First-principles data

Compound  Symmetry  System  Theory  Result
YScN2  P4/mmm  neutral Sc-on-Y antisite, 32-atom cell, from the pure elements  PET-OMat-S (machine-learned potential)  ΔEf -0.46 eV
sodium tin sulfide NaSnS₂  R-3m  (11-20) face, film 3.8 angstroms in thickness  PBE  E_vac − EF 4.29 eV
ordered Sn₀.₀₆₂₅Ge₀.₃₁₂₅Si₀.₆₂₅  P1  -  PBEsol  calculated bandgap 0.36 eV
TaNbP₂O₁₀  P4mm  -  PBEsol  enthalpy of formation -2.62 eV per atom
GeSSe  P3m1  P_S center (site 1 of 2), P doping level: 5.56%  PBE+D3(BJ)  unit-cell edge length a 3.502 Å; c-axis length 11.65 Å; mean dopant–neighbour distance over the 3 closest atoms 2.422 Å; relative change in volume per atom -0.607 %
YAlSi  Cmcm  (110) surface, 14.9 Å film  PBE  mean nearest-neighbour distance 2.725 Å; film thickness t from the outermost nuclear positions 14.19 Å; separation of the closest pair of atoms 2.610 Å
NaAu₃ intermetallic  Fm-3m  -  PBEsol  V/N 17.9 Å3/atom
ordered Cd₀.₅Zn₀.₅S  P3m1  (11-20) face, film 5.9 angstroms in thickness  PET-OMat-S+D3(BJ) (machine-learned potential)  surface energy γ 0.54 J/m²